Formula  Symmetry  Case  Theory  Remark  Result
tetragonal Zn2CdHgTe4  I-42m, No. 121  -  GGA-PBEsol  -  electron band mass 0.04 mₑ
trigonal ordered In0.5Ga0.5Se  P3m1, No. 156  two-dimensional structure, 1 monolayer  vdW-DF-cx  -  cleavage energy 0.25 J/m^2
MgZnSiO4  Cm  -  DFT-LDA  doubtful: it includes the strain energy of another functional's geometry  formation energy per atom -2.53 eV/atom
monoclinic TaMoSe4  Cm, No. 8  -  r2SCAN+D3(BJ)  -  formation energy per atom -0.85 eV/atom
tetragonal Rh4CoNi4  I4/mmm, No. 139  -  GGA-PBEsol  -  lattice parameter a 7.622 angstrom; c lattice constant 3.659 angstrom; ρ 11.02 g/cc; average nearest-neighbor distance 2.476 angstrom; separation of the closest pair of atoms 2.474 angstrom
orthorhombic ordered Si0.5Ge0.25Sn0.25  I212121, No. 24  -  HSE  -  computed widest gap in the density of states around EF 0.813 eV; computed energy of the lowest unoccupied state relative to the highest occupied state 0.813 eV
hexagonal La4MnOSe6  P63mc, No. 186  substitutional Sr impurity at the La site (site 1 of 2), 1 out of 8  GGA-PBEsol  -  substitutional energy 1.19 eV
Pd4Ag  R-3m  (10-11) surface, 4.8 Å film  r²SCAN  doubtful  N(E) within ~0.2 eV of EF 1.535 states/eV per atom
tetragonal RuPdGa2  P4/mmm, No. 123  -  PET-MAD-S 1.6 (machine-learned potential)  -  lowest q = 0 optical phonon frequency ν_opt (minus sign if imaginary) 99.64 cm-1
monoclinic FePtSb6  C2/m, No. 12  substitutional Co impurity at the Pt site, 1 out of 4  GGA-PBEsol  doubtful: the moment doesn't fit the electron count, so bands are partly filled on this k-mesh  total spin magnetic moment of the cell 0.750 μ_B; highest spin moment of any atom 0.212 μ_B
orthorhombic Pd6Au5Zn  Immm, No. 71  -  PET-OMAD-S (machine-learned potential)  -  formation energy per atom -0.18 eV/atom
tetragonal RuNi3Al4  P4/mmm, No. 123  substitutional Pt impurity at the Ni site (next to 8 Al and 6 Ni), 1 out of 12  AM05  -  N(E) within ~0.4 eV of EF 0.434 states/eV per atom
tetragonal Y2CoNi3Ge4  P-4m2, No. 115  -  GGA-PBEsol  -  mean atomic volume 15.4 Å^3/atom
orthorhombic ordered CdS0.4Se0.6  Imm2, No. 44  (100) surface, 6.3 Å slab  BEEF-vdW  -  electron affinity (EA) 4.40 eV
Cr2CuN  Pmmn  -  HSE  -  computed Eg 0.00 eV
orthorhombic Hf5Ga  Cmmm, No. 65  substitutional Pb impurity at the Ga site, 1 out of 6  r2SCAN+SOC  -  N(E) within ~0.4 eV of EF 0.964 states/eV per atom